Simulation summary

With harmonic transition-state theory on optB88-vdW//rev-vdW-DF2, we obtain for the surface reaction O3(ads) → O2(ads) + O(ads) on Ir(111) precovered with 1.2 ethylcyclopentadienyl groups per nm² (cell cross-section 1.61 nm^2) (remark: the same calculation in rev-vdW-DF2 missed its lab check on clean surfaces' barriers; an adsorbed state may be short-lived; it may split as it lands; no saddle, as the path falls straight to the products) a base-10 logarithm of the forward reaction rate constant in s⁻¹ at 200 °C of 11.8, a base-10 logarithm of the forward reaction rate constant in s⁻¹ at 300 °C of 11.9 and a base-10 logarithm of the forward reaction rate constant in s⁻¹ at 400 °C of 12.0.

Calculations on the reaction MoCp(CO)2(NO)* → MoCp(CO)(NO)* + CO* on Mo(110) precovered with 4.6 NH per nm² (cell cross-section 1.75 nm^2) with harmonic transition-state theory on rev-vdW-DF2 (remark: this method missed its lab check on clean surfaces' barriers; an adsorbed state may be short-lived; may be too fast, as any rise to the separated fragments isn't counted) yield a base-10 logarithm of the forward reaction rate constant in s⁻¹ at 200 °C of 8.5, a base-10 logarithm of the forward reaction rate constant in s⁻¹ at 300 °C of 9.3 and a base-10 logarithm of the forward reaction rate constant in s⁻¹ at 400 °C of 9.9.

With harmonic transition-state theory on optB88-vdW//rev-vdW-DF2, we obtain for scission of surface-bound CHCHCHCHCCHCH into surface-bound CHCHCCHCH and C2H2 on Rh(100) (remark: the same calculation in rev-vdW-DF2 missed its lab check on barriers) a base-10 logarithm of the forward reaction rate constant in s⁻¹ at 200 °C of 4.4, a base-10 logarithm of the forward reaction rate constant in s⁻¹ at 300 °C of 6.1, a base-10 logarithm of the forward reaction rate constant in s⁻¹ at 400 °C of 7.2 and a 300 °C reverse rate constant per site at unit coverages, log10(k/s⁻¹) of 1.3.